Simulation summary

We ran r²SCAN+rVV10//rev-vdW-DF2 on the reaction (CH3)2NNH2* → N(CH3)2* + NH2* on Ru(0001) precovered with 1.3 cod per nm² (1.59 nm² cell, cod: 1,5-cyclooctadiene) (remark: the same calculation in rev-vdW-DF2 missed its lab check on clean surfaces' barriers; the clean surface's cell may differ in width) and found that its change in apparent activation energy relative to the clean surface, both measured from the gas phase is 0.37 eV.